First-principles data

F$_\text{S}$ in rhombohedral moly disulfide (site 3a, first coordination shell 3 × Mo, average site–Mo distance 2.40 Å) was studied in r2SCAN+rVV10 with HSE06 band edges (remark: this method missed its lab check), where its ε(+1/0) − E$_v$ equals 0.69 eV and its E$_c$ − ε(+1/0) equals 0.73 eV.
N on O's site next to a vacancy of O in InGaZnO4 (space group P2/m) (with its cations ordered, on the O site with 2 Ga + 2 Zn neighbours at a mean 2.03 Å and the O site with 3 In + 1 Zn neighbours at a mean 2.12 Å, net spin 1 μB at charge +2 and 0 μB at charge +1, in a metastable form at charge +1) was studied in DD-r2SCAN (remark: the pair isn't bound at some charges), where its ε(+2/+1) − E$_v$ equals 2.22 eV and its E$_c$ − ε(+2/+1) equals 1.87 eV.
Ce$_\text{Al}$ in aluminium nitride was studied in r2SCAN with HSE06 band edges (remark: less sure for a partly filled d or f shell; the host's gap may be too narrow; not checked against measurements), where its ε(+1/0) − E$_v$ equals 2.94 eV, its E$_c$ − ε(+1/0) equals 2.66 eV, its ε(0/−1) − E$_v$ equals 5.46 eV and its E$_c$ − ε(0/−1) equals 0.14 eV.
Mg$_\text{C}$ in diamond (carbon) (lowest-energy configuration for each charge state) was studied in r²SCAN, where its ε(0/−1) − E$_v$ equals 1.69 eV, its shift per unit pressure of the (0/-1) defect level measured from the valence band edge, E$_T$ − E$_V$ equals 1 meV/GPa and its pressure coefficient of the (0/-1) transition level relative to the conduction band, as depth below the CBM equals 4 meV/GPa.
Within DD-r2SCAN, O$_\text{i}$ in β-trisilicon tetranitride (space group P6$_3$/m) (total spin moment of 1 μB in the -1 charge state and 0 μB in the -2 charge state) (remark: one charge is never the lowest (negative U)) is found to have an ε(−1/−2) − E$_v$ of 2.98 eV and an E$_c$ − ε(−1/−2) of 3.97 eV.
Within G0W0@r2SCAN + r2SCAN+rVV10 relaxation energies, Si on Se's site in cristobalite-like GeSe2 (space group I-42d) (remark: a charge may not be stable; not converged with the cell's size; not checked against measurements) is found to have an ε(+2/+1) − E$_v$ of 0.67 eV, an ε(+1/0) − E$_v$ of 0.58 eV, an ε(0/−1) − E$_v$ of 1.75 eV and an ε(−1/−2) − E$_v$ of 1.64 eV.
P on Hf's site in monoclinic HfO2 (space group P21/c) (in its lowest form at each charge) was studied in HSE06 (remark: not checked against measurements), where its ε(+1/−1) − E$_v$ equals 3.19 eV, its shift per unit pressure of the (+1/-1) defect level measured from the valence band edge, E$_T$ − E$_V$ equals 6 meV/GPa and its pressure coefficient of the (+1/-1) transition level relative to the conduction band, as depth below the CBM equals -6 meV/GPa.
Within DD-r2SCAN, Ga$_\text{Al}$ in sapphire (aluminum(III) oxide) (total spin moment of 1 μB in the -1 charge state and 0 μB in the -2 charge state) (remark: one charge is never the lowest (negative U)) is found to have an ε(−1/−2) − E$_v$ of 8.43 eV and an E$_c$ − ε(−1/−2) of 1.72 eV.
Within HSE06, interstitial Zr in diamond cubic Si (space group Fd-3m) (net spin 3 μB at charge +1 and 2 μB at charge 0) (remark: the spin is unsure) is found to have an ε(+1/0) − E$_v$ of 0.86 eV and an E$_c$ − ε(+1/0) of 0.28 eV. Experiment gives Si (Fd-3m) a defect level below the conduction band of 0.41 eV (single crystal, for Zr, donor, interstitial Zr, DLTS) and a defect level below the conduction band of 0.42 eV (single crystal, for Zr, donor, interstitial, DLTS).
Within r2SCAN with HSE06 band edges, Mo$_\text{i}$ in B-ditantalum pentoxide (remark: a lower state may be missing; less sure for a partly filled d or f shell; the host's gap is unsure) is found to have an ε(+1/0) − E$_v$ of 3.63 eV and an E$_c$ − ε(+1/0) of 1.11 eV.
B$_\text{Si}$-B$_\text{Si}$ in 3C-carborundum (space group F-43m) (lowest-energy configuration for each charge state) was studied in HSE06 (remark: not checked against measurements), where its ε(0/−1) − E$_v$ equals 1.04 eV, its shift per unit pressure of the (0/-1) defect level measured from the valence band edge, E$_T$ − E$_V$ equals -3 meV/GPa and its pressure coefficient of the (0/-1) transition level relative to the conduction band, as depth below the CBM equals 0 meV/GPa.
Interstitial Ti in wurtzite GaN (space group P63mc) (net spin 1 μB at charge +3 and 2 μB at charge +2) was studied in HISS (remark: this method missed its lab check), where its ε(+3/+2) − E$_v$ equals 2.13 eV and its E$_c$ − ε(+3/+2) equals 1.93 eV.